Compound  Case  Method  Remark  C 1s BE (vs. E$_{vac}$ of the adsorbate-free surface, one-point calibration to experiment) [eV]
hydroxylated m-ZrO$_2$($\bar{1}$11) at a bridging OH coverage of 4.5 nm⁻²  C atom (bonded to 3 H and C; C-C 1.52 Å) of intact adsorbed GaEt3, coverage = 0.75/nm2  PBEsol ΔSCF on r2SCAN+rVV10 geometries  its lab check passed, but had no case like this; a bond of the surface opens  289.36
hydroxylated m-HfO$_2$($\bar{1}$11) with terminal and bridging OH coverages of 2.3 and 2.3 nm⁻²  C atom (bonded to 2 C and 2 Co) of intact adsorbed dicobalt hexacarbonyl tert-butylacetylene, coverage = 0.76/nm2  PBEsol ΔSCF on r2SCAN+rVV10 geometries  its lab check passed, but had no case like this; less sure, as electrons probably drifted into a level that the hole pulls down  290.33